Computed values

Crystal; System; Functional; Remark; Energy of the transition state relative to the neutral dangling bond alone and H2 in the gas [eV]; Energy of the final state relative to the neutral dangling bond alone and H2 in the gas [eV]
•Ge≡Ge3 defect near the GeO2/Ge(111) interface; 1.0 Å into the Ge from interface 1, total charge 0, reaction: Ge• + H2 → Ge-H + H; HSE06 hybrid DFT; "one path at one site in one model; the released atom ends up bonded, not free; may include a change elsewhere in the stack; not checked against measurements"; 1.48; 0.52